## wurtzite GaN co-doped with Be (4.17% of cation sites) and Zr (4.17% of cation sites), unstressed, disorder represented by a single Ga₄₄Be₂Zr₂N₄₈ quasirandom cell
LDA results
remark: not checked against measurements
a: 3.156 angstrom
unit-cell parameter c: 5.129 angstrom

## La,Mo-codoped polar orthorhombic Hf₀.₅Zr₀.₅O₂ (Pca2₁) with 12.5% La and 6.25% Mo on the cation sites, unstressed, disorder represented by a single Hf₁₃Zr₁₃La₄Mo₂O₆₄ quasirandom cell
LDA results
remark: not checked against measurements
a: 5.266 angstrom
cell length b: 5.076 angstrom
unit-cell parameter c: 5.095 angstrom

## rock salt AlN with Zn on 25% of the cation sites and Mo on 8.33% of the cation sites, stress-free, one quasi-random Al32Zn12Mo4N48 cell
r2SCAN+rVV10 results
remark: not checked against measurements
a: 4.146 angstrom

## perovskite SrZrO3 with 1 Ga for Zr and 1 interstitial H in 8 formula units, lowest arrangement found, stress-free, space group P1, pseudocubic axes a ≤ b ≤ c
LDA results
remark: not checked against measurements
lattice constant a: 4.030 angstrom
unit-cell dimension b: 4.038 angstrom
c-axis length: 4.051 angstrom
cell volume per formula unit: 65.92 Å^3
mean bridging-anion bond angle between neighbouring octahedra: 154.8 degrees
largest cell-angle deviation Δθ_max from 90°: 0.7 degrees